Simulation summary

Compound	Symmetry	System	Method	Density of states within about 0.4 eV of the Fermi level [states/eV per atom]
Rh5Ge7	I4mm	Si substituting for Ge (site 1 of 3), 1 in 21	r2SCAN	0.394
Zr5Ti3N8	Cmm2	Ta substituting for Zr (site 1 of 4), 1 in every 10 substituted	PBEsol	0.374
Ti2TaRu4Al	P4/mmm	Fe substituting for Ru, 1 in every 16 substituted	SG4	0.217
In4GaTe4Se	Imm2	-	PBEsol	0.428